When rhenium in place of an titanium atom in amorphous Ti47N33O20 (site average) is calculated with RPBE on r2SCAN geometries (remark: not checked against measurements; a learned potential made the glass; sites were chosen for an easy hop of the host's atom), the binding energy to a neighbouring Ti vacancy (positive if they attract) is -0.03 eV.